Simulation summary

formula  case  functional  remark  result
Si(100)-(2×1), with one Cl on each dimer atom  etch step (*Si)2(*SiCl)Si• + NF3(g) → (*Si)2(*SiCl)SiF + NF2(g) (the dangling bond taking F from NF3), 1.18 nm² cell  rev-vdW-DF2//r2SCAN+rVV10  not checked against measurements  adsorption energy E_ads before reaction (negative = exothermic) -0.16 eV; reaction energy from separated reactants to separated products -2.95 eV; E(adsorbed products) − E(separated reactants) -3.08 eV; energy required to desorb the volatile reaction product 0.12 eV
β-Si3N4(0001) with 6.0 NH2 and 6.0 NH per nm²  etch step (*N)2(*NH)SiF + CHF3(g) → (*N)2SiF2 + *NH(CHF2) (CHF3 breaking the Si-N back bond (to *NH)), 1.50 nm² cell  RPBE//r2SCAN+rVV10  not checked against measurements  E_ads before reaction (negative = bound) 0.15 eV; energy of reaction, separated reactants to product 4.03 eV
hydrogen-passivated Si0.5Ge0.5(100)-2×1 surface with a single H bonded to every dimer atom  etch step (*Ge)(*Si)Si(OH)2 + H2O(g) → (*Ge)Si(OH)3 + *SiH (H2O breaking the Si-Si back bond; once the site has reacted with 1 H2O), at the Si that starts bonded to O at 1.64, O at 1.65, Si at 2.36 and Ge at 2.41 Å, whose 2.36 Å bond breaks, 1.22 nm² cell  r2SCAN+rVV10  not checked against measurements; one random arrangement of the alloy  adsorption energy E_ads before reaction (negative = exothermic) -0.50 eV; relative energy of the product (separated reactants = 0) -0.96 eV
otherwise hydrogen-terminated 4H-SiC(0001) surface with steps one bilayer high  reaction GeH4(g) → GeH3* + H* (dissociative adsorption; GeH3 goes to the C atom and H to the Si atom) at an atom of a step's edge and a top atom bonded to it (bare C and bare Si), slab model with a 2.62 nm² lateral cell  rev-vdW-DF2//r2SCAN+rVV10  not checked against measurements  E_ads before reaction (negative = bound) -0.44 eV; product energy referenced to the separated reactants -2.31 eV; E(product, best site found) − E(separated reactants) -2.91 eV
amorphous SiO2 with 1.4 free OH per nm²  ligand transfer O* + Hacac → O-H* + acac*, which hands acac to a top Si atom (originally bonded to 4 O), 1.45 nm² cell  RPBE//r2SCAN+rVV10  not checked against measurements; one patch of a glass that a learned potential made; the site is in a strained three-membered ring; the surface is metastable, as it has a lower form  E_ads before reaction (negative = bound) -0.38 eV; energy of reaction, separated reactants to product 0.02 eV; reaction energy (from the separated reactants to the product, in the surface's lowest form found) -0.20 eV
Ge(001)-(2×1):Cl surface, apart from the reacting sites  reaction B2H6(g) → BH3* + BH3(g) (dissociative adsorption) at the two atoms of one dimer (bare Ge and bare Ge), slab model with a 2.56 nm² lateral cell  HSE06-D3(BJ)//r2SCAN+rVV10 with a ωB97M-V cluster correction  not checked against measurements  E_ads before reaction (negative = bound) -0.57 eV; reaction energy from separated reactants to separated products 0.63 eV
amorphous HfO2 film surface carrying 6.7 fluorine atoms per nm²  ligand transfer F* + Ga(NMe2)3 → NMe2* + GaF(NMe2)2, which hands NMe2 to a top Hf atom (originally bonded to 5 F and 1 O), periodic surface cell, 1.19 nm² in area  r2SCAN+rVV10  not checked against measurements; one patch of a glass that a learned potential made; the surface is metastable, as it has a lower form  E_ads before reaction (negative = bound) -2.51 eV; reaction energy to the adsorbed products, referenced to the separated reactants, excluding desorption -1.09 eV; reaction energy with the surface in its lowest-energy configuration found, separated reactants to separated products 0.04 eV
adsorbate-free amorphous InGaZnO4  reaction H2S → SH* + H* (dissociative adsorption), simulation box cross-sectional area: 1.16 nm2  rev-vdW-DF2//r2SCAN+rVV10  not checked against measurements; one patch of a glass that a learned potential made  adsorption energy E_ads of the reactant (negative = exothermic) -0.99 eV; final-state energy referenced to the separated reactants -1.83 eV; reaction energy (from the separated reactants to the product, at the best site found) -2.10 eV